Calculated properties

formula & case & theory & remark & XPS chemical shift of Hf 4f7/2 from the substrate component [eV] & Hf 4f7/2 BE shift from the substrate line (initial-state part only) [eV] & final-state relaxation term in BE(Hf 4f7/2) − BE(substrate Hf 4f7/2) [eV] \\
\hline
HfO$_{2}$($\bar{1}$11) (monoclinic, clean surface) & surface Hf atom (bonded to 6 O, and to N of the adsorbate; 0.8 Å below the adsorbate-free surface's top heavy atom) beside the adsorbed product of the step SiH2(NEt2)2 → SiH2(NEt2)* + NEt2*, surface coverage 0.76 nm⁻² & r2SCAN ΔSCF on r2SCAN+rVV10 geometries & its lab check passed, but had no case like this; the product may have lower forms; less sure for a transition metal in a compound & -0.35 & -0.29 & -0.06 \\